Computed values

GGA-PBEsol run on Sr2Rh3Al (space group R-3m, rhombohedral) finished: softest optical mode frequency at q = 0 (negative if unstable) = 85.17 cm-1, ρab (phonon-limited, 300 K) = 28.29 uOhm cm, phonon-limited resistivity along the c axis at 300 K = 24.09 uOhm cm, electron-phonon coupling constant λ = 0.337, electronic mean free path at T = 300 K = 7.270 nm
PET-OMat-S (machine-learned potential) run on PbZn3Se3Te (space group P3m1, trigonal) finished: volume per atom = 28.1 Å3/atom
GGA-PBEsol run on Au2HgGeTe4 (space group I-42m, tetragonal) finished: volume per atom = 31.0 Å3/atom
LDA run on Y4Fe4BC3 (space group I4mm, tetragonal) (remark: doubtful: it includes the strain energy of another functional's geometry) finished: E_form = -0.33 eV per atom